First-principles data

compound	space group	system	functional	remark	mean electron mass [electron masses]
Rb6Te5Se	P31m, trigonal	-	r²SCAN	-	0.27
Sr3CaS2Cl4	Pm	-	r2SCAN+D3(BJ)	doubtful	0.73
SrLa2SnO6	P21/c, monoclinic	-	LDA	-	0.50
SnGeS2Se2	P21/m	sheet, 3 layers	HISS	doubtful	0.31
ordered CdS0.2Se0.8	Cm, monoclinic	-	GLLB-SC	-	0.11
CaLaAgTe3	P21/m, monoclinic	-	PBEsol	-	0.36
AcLaS4	Cm	-	HSE06	-	0.54
ordered Si0.5Ge0.5O2	C2, monoclinic	-	r²SCAN	-	0.51
FrPbBi	Imm2, orthorhombic	-	MS1	-	0.22
NiC2N2SeS	Cm	-	BEEF-vdW	doubtful	1.59
LiCdPSe4	I-4	-	PBEsol	-	1.14
Cs2SnBr3ClI2	Fmm2, orthorhombic	-	SCAN+rVV10	-	0.42
CuAl2PSe2	F222, orthorhombic	-	optB88-vdW	-	0.22
ordered Hf0.5Zr1.5SnS2Se4	Cm, monoclinic	-	r2SCAN+D3(BJ)	doubtful	0.47
SiGe3S4Se4	P1	-	rev-vdW-DF2	-	0.84
Y2CI2	P-3m1, trigonal	isolated sheet, 2 layers thick	HSE06+D3	-	0.35